Co12Pt17 in I-43m, (100) surface by DFT (r2SCAN) -> surface formation energy 1.87 J/m^2